Calculated properties

With DFT (r2SCAN), we obtain for Ru_Ge^0 in Ru4Zn2GaGe (P4/mmm, tetragonal) (32 atoms/cell) an average DOS within approximately ±0.4 eV of the Fermi level of 1.037 states/eV per atom.
With hybrid DFT (HSE06), we obtain for TaWMo6 (P4/mmm, tetragonal) an average DOS within approximately ±0.4 eV of the Fermi level of 0.383 states/eV per atom.